Calculated properties

formula  space group  theory  result  experiment
trigonal In2N2NbTi3  #156  r2SCAN  crystallographic density Dx 7.04 g cm⁻³; formation energy ΔEcp relative to the most competing phases 36 meV/atom; cohesive energy 5.45 eV atom⁻¹; DOS at EF 0.54 per eV per atom  -
hexagonal Fe3GaSi2  #191  r2SCAN+rVV10  crystallographic density Dx 6.06 g cm⁻³; formation energy ΔEcp relative to the most competing phases 31 meV/atom; cohesive energy 4.79 eV atom⁻¹; DOS at EF 0.26 per eV per atom  -
monoclinic Bi2FeGaO6  #7  r2SCAN+U  crystallographic density Dx 8.59 g cm⁻³; formation energy ΔEcp relative to the most competing phases 30 meV/atom  -
tetragonal Ce8Gd2O19  #115  r2SCAN+U  crystallographic density Dx 7.17 g cm⁻³; formation energy ΔEcp relative to the most competing phases 30 meV/atom  -
27R-silicon carbide  -  r2SCAN+rVV10  crystallographic density Dx 3.23 g cm⁻³; formation energy ΔEcp relative to the most competing phases -324 meV/atom; cohesive energy 6.59 eV atom⁻¹  density = 3.21 g/cm³ (27R); SiC (phase not stated): cohesive energy = 1183 kJ/mol
rhombohedral ordered Ba0.2Sr0.8O  #166  r2SCAN+rVV10  crystallographic density Dx 5.32 g cm⁻³; formation energy ΔEcp relative to the most competing phases 14 meV/atom; cohesive energy 5.41 eV atom⁻¹  -
monoclinic Fe5Ni7  #12  r2SCAN  crystallographic density Dx 8.60 g cm⁻³; formation energy ΔEcp relative to the most competing phases 46 meV/atom; cohesive energy 4.72 eV atom⁻¹; DOS at EF 0.64 per eV per atom  -
tetragonal Pt8Zr  #139  r2SCAN  crystallographic density Dx 19.39 g cm⁻³; formation energy ΔEcp relative to the most competing phases -35 meV/atom; cohesive energy 6.23 eV atom⁻¹; DOS at EF 0.93 per eV per atom  -